We ran DFT (r2SCAN) on clathrate-II Na₂CsSi₁₇ and found that its enthalpy of formation is -0.05 eV/atom.